{"formula": "amorphous InGaZnO4 cooled from the melt at 270 K/ps", "case": "In atom (with a share of the trapped electrons; neighbours O at 2.08, 2.13, 2.21 and 2.30 Å; nearest metal Zn at 2.96 Å; 1.92 Å from the defect) at an O vacancy (charge 0; the missing O was bonded to 2 In and 2 Zn; nearest metals Zn at 1.7 Å, In at 1.9 Å, In at 2.1 Å, Zn at 2.6 Å and Zn at 3.2 Å)", "xc": "LAK ΔSCF on r2SCAN geometries", "remark": "not checked against measurements; a learned potential made the glass", "ΔBE(In 3d) relative to the In mean in the defect-free film [eV]": -0.23}